First-principles data

| crystal | symmetry | theory | T$_c$ obtained by solving the anisotropic Eliashberg equations [K] |
|---|---|---|---|
| SrPt$_3$As | P4mm, tetragonal | anisotropic Eliashberg theory in PBEsol | 6.3 |